Simulation summary

compound	space group	system	theory	remark	result
diamond-cubic germanium	-	substitutional Ir dopant, minimum-energy configuration at every charge state	HSE	-	change in formation energy at a hydrostatic volume change of -1.5% (charge +1, Fermi level at the valence band top) -23 meV; change in formation energy at a hydrostatic volume change of +1.5% (charge +1, Fermi level at the valence band top) 23 meV; change in formation energy at -2% biaxial strain in the (001) plane in the most favourable orientation (charge +1, Fermi level at the valence band top) 41 meV; change in formation energy at +2% biaxial strain in the (001) plane in the most favourable orientation (charge +1, Fermi level at the valence band top) 200 meV; change in formation energy at -1% strain under uniaxial stress along [110] in the most favourable orientation (charge +1, Fermi level at the valence band top) 56 meV; change in formation energy at +1% strain under uniaxial stress along [110] in the most favourable orientation (charge +1, Fermi level at the valence band top) 52 meV
amorphous InGaZnO4 of low density (4.75 g/cm³)	-	In atom (neighbours O at 2.07, 2.12, 2.17, 2.20 and 2.22 Å; nearest metal Zn at 2.89 Å; 3.71 Å from the defect) at an O vacancy holding one H (charge 0; as H on metal; the missing O was bonded to 3 In; nearest metals In at 1.8 Å, In at 2.0 Å, In at 2.2 Å, Zn at 3.1 Å and Zn at 3.3 Å)	r²SCAN	not checked against measurements; a learned potential made the glass; it may ionize in a larger cell; this method's Ga and In couplings were 30 to 70% too small in two measured radicals; the isotropic part lacks core polarization; this form is never the stable one in HSE06	isotropic ¹¹⁵In hyperfine coupling 46.4 MHz; principal ¹¹⁵In hyperfine value (smallest in size) 45.7 MHz; principal ¹¹⁵In hyperfine value (middle in size) 45.9 MHz; principal ¹¹⁵In hyperfine value (largest in size) 47.5 MHz
antimonselite (antimony triselenide)	-	Sb-site K, 4c Wyckoff site, 6 Se neighbors at an average of 2.95 Å, chemical potentials referenced to the elemental phases (Δμ_i = 0)	r2SCAN+rVV10 with HSE06 band edges	not checked against measurements	formation energy with Fermi level in mid gap -1.58 eV; most stable charge with Fermi level in mid gap -2 e
amorphous phase of In-Ga-Zn-O with 1:3:6 cation stoichiometry	-	Ga atom (bonded to 4 O at 1.83 to 1.87 Å), melt-quench model no. 5, without defects	LAK on r2SCAN geometries	such values missed their lab check; a learned potential made the glass	quadrupole coupling C_Q of ⁷¹Ga -12.8 MHz
4H-SiC	P63mc	B on C's site next to Mg on Si's site, on the hexagonal site of Si and the quasi-cubic site of C, net spin 2 μB at charge +1 and 1 μB at charge 0, in a metastable form at charge +1	HSE	one charge is never the lowest (negative U)	mass-weighted displacement ΔQ between the charge states (+1/0) 0.76 amu^½ Å; largest displacement of an atom between the charge states (+1/0) 0.06 Å
Co diffusion along the (101̄1)[12̄10] symmetric tilt grain boundary in hcp Ru	-	-	RPBE	the same calculation in r2SCAN missed its lab check	migration barrier of the pair of substitutional Co and a vacancy on Ru sites (along [1-210]) 1.83 eV; migration barrier of the pair of substitutional Co and a vacancy on Ru sites (along [10-1-2]) 2.37 eV; migration barrier of the Co interstitial or interstitialcy (along [1-210]) 0.69 eV; migration barrier of the Co interstitial or interstitialcy (along [10-1-2]) 2.06 eV
tungsten (W)	Pm3̄n	Irᵢ diffusion	PBEsol on r2SCAN geometries	not checked against measurements	solution energy at the highest saddle (against bulk Ir) 7.37 eV
H elimination from cyclo[CH₂CH₂CH₂CH₂CH₂CH₂]* to cyclo[CH₂CH₂CH₂CH₂CH₂CH]* + H* on C49-TiSi₂(021) with Si termination (axes a < c < b)	-	-	RPBE//rev-vdW-DF2	the reactant is unbound in this method, so this means little	activation barrier from the adsorbed reactant 1.78 eV
polar orthorhombic (Pca21) ZrO2 with uncompensated vacancies on 3.12% of the O sites	-	clamped to the polar phase's (001) plane at -2% biaxial strain, in its own lowest orientation, Zr32O62 cell	LDA	not checked against measurements	calculated band gap (counting any defect levels) 1.20 eV
ScSi(010) surface reaction cyclo[C(CH₃)(SiH₂)CHCHCHCH](ad) → cyclo[C(CH₃)(SiH)CHCHCHCH](ad) + H(ad) (Sc/Si-terminated, axis convention c < a < b)	-	-	r2SCAN+rVV10//rev-vdW-DF2	the same calculation in rev-vdW-DF2 missed its lab check	activation barrier from the adsorbed reactant 0.59 eV
OH-terminated α-cristobalite SiO₂(101) with 4.9 single Si-OH groups per nm²	-	band of the bend of OH bonded to Si (mixed with the Si-O stretch of OH bonded to Si; motion of the slab's own bonds; the lower in wavenumber of 2 such; one mode per cell) at the reacting site before the step O-MoCl4* + H2O → O-MoCl3(OH)* + HCl (earlier: MoCl5 binds at O-H and loses Cl as HCl), 1.6 nm² supercell	r2SCAN+rVV10	such values missed their lab check in r2SCAN+rVV10	harmonic wavenumber 898 cm-1
zircon-type hafnium silicate	-	N–N complex (N_O–N_O), charge +1, spin 1/2, about C1 symmetry, nucleus: Si with 3 O at 1.60 to 1.61 Å and 1 N at 1.78 Å, 1.78 Å from the atom with the most spin	PBEsol on HSE06 geometries	a lower, rearranged state exists	net spin on the atom (in its Voronoi cell) 0.012 electrons